Simulation summary

Crystal  Space group  System  Theory  Remark  M_tot(with vacancy) − M_tot(pristine) [μB]
TiMoN2  P-6m2, no. 187  neutral nitrogen monovacancy  r2SCAN  -  0.00
MgCdZn2Te4  I-42m, no. 121  neutral zinc monovacancy  r2SCAN+rVV10  -  0.00
Dy4Ti3SnO14  R-3m, no. 166  neutral oxygen monovacancy  r2SCAN  4f moments left out  0.00
calcio-olivine (Ca2SiO4)  -  neutral oxygen monovacancy  r2SCAN  -  0.00
MgHgS2  I-42d, no. 122  neutral sulfur monovacancy  HSE06  -  0.00
Sr2InGe  P21/m  neutral In vacancy  r2SCAN  -  0.00
YAgSi  P-62m, no. 189  neutral yttrium monovacancy  r2SCAN  -  0.00
KNdW2O8  C2/m  neutral O vacancy  r2SCAN  4f moments left out  0.00
SrCd2As2  P-3m1, no. 164  neutral cadmium monovacancy  r2SCAN+rVV10  -  0.00
NaSn3Se6  C2/m  neutral Se vacancy  r2SCAN  -  0.00
La2FeGaO6  P21/c  neutral O vacancy  r2SCAN  -  0.87
Ga4SnSb2Te  I-42m, no. 121  neutral tellurium monovacancy  r2SCAN  -  0.00
KZnAs  P4/nmm, no. 129  neutral zinc monovacancy  r2SCAN  -  0.00
Cd4TeS3  R3m, no. 160  neutral sulfur monovacancy  r2SCAN+rVV10  -  0.00
VMoO3  R3c, no. 161  neutral oxygen monovacancy  r2SCAN  -  0.00
TiRhCu2  I4/mmm, no. 139  neutral titanium monovacancy  r2SCAN  -  0.00